DFT results

| Crystal | Symmetry | Case | Method | Ionization potential [eV] |
|---|---|---|---|---|
| MgCdO2 | Pmmn | (010) surface, 6.7 Å film | MS0 | 5.02 |